Calculations on the reaction Si-H + CH3OH → Si-OCH3 + H2 of one molecule with one Si-H bond in amorphous hydrogenated silicon carbide (a-SiC:H) containing 42 at.% hydrogen (Si$_{40}$C$_{44}$H$_{60}$ model) (minimum over the sampled bonds of this type) with rev-vdW-DF2 on r²SCAN+rVV10 geometries (remark: barely checked against measurements; the glass is a bond-switching model; probably about 0.2 eV too low, to judge by coupled cluster on molecules) yield a relative TS energy ΔE$_{TS}$ (w.r.t. the gas-phase reactant and guest-free glass) of 1.11 eV.
With r²SCAN on r²SCAN+rVV10 geometries, we obtain for the reaction Si-O + H2S → Si-SH + H-O of one molecule with one Si-O bond in organosilica glass (SiCOH) with equimolar CH3 and Si (model composition Si$_{22}$C$_{22}$O$_{33}$H$_{66}$) (scission of one 1.64 Å bond chosen for its low-lying transition state, with 3 O and 1 C around the attacked silicon and 2 Si subtending 127° at the leaving oxygen) (remark: barely checked against measurements; the glass is a bond-switching model; probably about 0.2 eV too low, to judge by coupled cluster on molecules) a relative TS energy ΔE$_{TS}$ (w.r.t. the gas-phase reactant and guest-free glass) of 1.60 eV and an activation energy relative to the molecule's lowest-energy state next to the bond of 1.78 eV.